DFT results

[evGW0 from r²SCAN] LiAg23S8F8 (P1): smallest direct gap from eigenvalue self-consistent GW0 = 1.85 eV
[r²SCAN+rVV10] Mg(ClO3)2·2H2O (P21/c): net spin moment = 0.00 Bohr magnetons per atom
[HSE06] Mg3Al2N4 (C2/c, #15): cell volume per atom = 10.7 Å3/atom
[LDA] HfZr2C3 (P-3m1, #164): calculated density = 8.92 g/cm³, energy above the convex hull of competing phases = 1 meV per atom, electronic DOS g(E_F) = 0.14 per eV per atom